{"compound": "Al3Rh2Ru", "space_group": "No. 123", "method": "MS-PBEl", "average volume per atom [Å^3/atom]": 13.3}
{"compound": "AlInLa", "space_group": "No. 194", "method": "PET-OMat-S (machine-learned potential)", "formation energy per atom [eV/atom]": -0.47}
{"compound": "Zn4Ag2Au4SrBa", "space_group": "No. 12", "system": "6 GPa", "method": "DFT (PBEsol)", "remark": "without LO-TO splitting", "maximum zone-center phonon frequency (no LO-TO splitting) [1/cm]": 205}
{"compound": "Al3PdIr2", "space_group": "No. 123", "system": "in the unit cell of Ir2PdGa3", "method": "DFT (r2SCAN)", "mean NN distance [Å]": 2.627, "mean radius of the first coordination shell around the aluminum site [Å]": 2.762}
{"compound": "HfSSe", "space_group": "No. 12", "method": "rVV10", "average volume per atom [Å^3/atom]": 25.0}
{"compound": "Mg3Y2Zr", "space_group": "P4/mmm", "method": "HISS+SOC", "calculated band-gap energy [eV]": 0.00}
{"compound": "Mg5SSe4", "space_group": "No. 160", "method": "DFT (PBEsol)", "formation energy per atom [eV/atom]": -1.25}
{"compound": "YHSSe", "space_group": "No. 11", "method": "DFT (PBEsol)", "effective mass of electrons [m_e]": 0.99}